[r2SCAN] tetragonal LaPd₉In₂ [P4/mmm], Ga_In center, 1-in-4 replacement: DOS within ~0.4 eV of EF = 0.585 states/eV per atom
[r2SCAN] tetragonal In₂TeS₄ [I4/m], (100) surface, thickness t = 10.9 Å: ionization energy = 6.33 eV
[HSE06] monoclinic Cu₂WO₅ [C2/m], S_O center (4-fold site), 1-in-20 replacement: ΔE_sub = 1.55 eV
[PBEsol+DMFT] monoclinic Nb₂O₂F₃ [C2/c]: highest long-lived on-site d-electron moment in the paramagnetic (PM) phase = 0.317 μ_B, instantaneous d-shell moment (maximum over sites) = 1.404 μ_B
[HSE06] NaLa2TlSe2S2 [P2/m]: enthalpy of formation = -1.80 eV/atom
[PBEsol] triclinic MnIr₂Ni₆ [P1̄], (001) surface, thickness t = 10.8 Å (remark: not the ground state): electron work function = 4.67 eV
[r2SCAN] tetragonal ScPdAg [I4mm]: cell parameter a = 3.447 angstrom, c-axis lattice parameter = 8.918 angstrom
[r²SCAN+SOC] cubic iron monosilicide [Pm3̄m], Os_Fe center, 3.12% Os-doped (remark: doubtful): DOS within ~0.4 eV of EF = 0.392 states/eV per atom
[r2SCAN] orthorhombic Na₅InO₄ [Pmmn], (100) surface, thickness t = 11.0 Å: surface formation energy = 0.93 J/m²
[r2SCAN] Y4Pd3Ge [Pmm2], neutral Pd vacancy (site 2 of 3), 32-atom cell: DOS within ~0.4 eV of EF = 0.651 states/eV per atom
[MACE-MPA-0 (machine-learned potential)] rhombohedral Ag₂PbSnCl₆ [R3]: G_Hill = 3.53 GPa, polycrystalline Young's modulus (Hill) = 10.03 GPa, elastic constant C11 = 27.44 GPa, elastic constant C12 = 23.37 GPa, elastic constant C13 = 15.56 GPa, elastic constant C33 = 25.11 GPa
[PBEsol] tetragonal Mg₂Pd₈Zn [P4/mmm]: elastic constant C33 = 164.0 GPa, elastic constant C44 = 68.11 GPa, Poisson's ratio (Voigt–Reuss–Hill average) = 0.374
[r2SCAN] Sc2V3O8 [C2/m]: atomic volume = 10.8 Å^3/atom
[PBEsol] boron monoselenide, 2D sheet: ionization energy = 5.71 eV
[PBEsol] tetragonal Fr₂HgF₂Cl₂ [I4/mmm]: calculated band gap Eg = 2.24 eV
[r2SCAN] tetragonal Ti₂InAl [P4/mmm]: DOS within ~0.4 eV of EF = 0.752 states/eV per atom, G_Hill = 66.78 GPa, polycrystalline Young's modulus (Hill) = 167.4 GPa, elastic constant C11 = 207.3 GPa, elastic constant C12 = 65.71 GPa, elastic constant C13 = 72.61 GPa